When C₄MoTa₄ [I4/m] is calculated with DFT-r2SCAN, the width of the spectral range with hyperbolic behavior is 0.00 eV, the C*_ab is 3, the CIELAB L* is 78, the CIE a* is 0.00, the b* value is 3 and the lowest principal plasma energy is 3.37 eV.
We ran DFT-r2SCAN on BaBiPt₂Sn [P2₁/m] and found that its width of the spectral range with hyperbolic behavior is 0.00 eV, its C*_ab is 13, its CIELAB L* is 78, its CIE a* is 0.00, its b* value is 13 and its lowest principal plasma energy is 2.24 eV.
We ran DFT-r2SCAN on As₂PtSr₂ [Immm] and found that its width of the spectral range with hyperbolic behavior is 0.00 eV, its C*_ab is 6, its CIELAB L* is 67.3, its CIE a* is 4, its b* value is -5 and its α_sol (flat surface) is 60 %.
We ran DFT-r2SCAN on Al₃Zr₂ [Fdd2] and found that its width of the spectral range with hyperbolic behavior is 0.00 eV, its C*_ab is 2, its CIELAB L* is 76, its CIE a* is 2, its b* value is 1 and its lowest principal plasma energy is 2.50 eV.
We ran DFT-r2SCAN on Pt₂Si [I4/mmm] and found that its width of the spectral range with hyperbolic behavior is 0.00 eV, its C*_ab is 4, its CIELAB L* is 82, its CIE a* is 1, its b* value is 3 and its lowest principal plasma energy is 6.19 eV.
We ran DFT-r2SCAN on La₄Te₃Zn [R3̄m] and found that its width of the spectral range with hyperbolic behavior is 0.00 eV, its C*_ab is 15, its CIELAB L* is 55, its CIE a* is 11, its b* value is 10 and its lowest principal plasma energy is 2.32 eV.
When GeNi₃S [Pmc2₁] is calculated with r2SCAN+rVV10, the width of the spectral range with hyperbolic behavior is 0.00 eV, the C*_ab is 2, the CIELAB L* is 78, the CIE a* is -2, the b* value is 2 and the lowest principal plasma energy is 2.09 eV.
When AlV₄W₃ [Im3̄m] is calculated with DFT-r2SCAN, the width of the spectral range with hyperbolic behavior is 0.00 eV, the C*_ab is 5, the CIELAB L* is 78, the CIE a* is 5, the b* value is 0.0 and the lowest principal plasma energy is 4.52 eV.